DFT results

At the r2SCAN+rVV10 level, Sr3Cu2Fe2As4 in P-3m1 shows a density of states within about 0.4 eV of the Fermi level of 0.366 states/eV per atom, a spin polarisation near the Fermi level of -23.43 % and a largest spin moment on one atom of 3.255 μB.